DFT results

When LaCl(OH)(H2O)7⁺ (aq) (capped square antiprismatic, singlet) is calculated with ωB97M-V/SMD//B3LYP-D4 with no outer waters, the La IAO atomic charge is 1.61 e, the partial charge of the coordinated chlorine atom in the intrinsic atomic orbital basis is -0.69 e, the mean IAO partial charge on the H₂O ligands is 0.09 e, the net IAO charge on coordinated hydroxide is -0.59 e and the IAO charge on the most positive H is 0.426 e.
We ran ωB97M-V/SMD//B3LYP-D4 with no outer waters on [LaF6]3- (solvent: water) (oct., spin mult. 1) and found that its La IAO atomic charge is 1.57 e and its mean IAO partial charge on the F ligands is -0.76 e.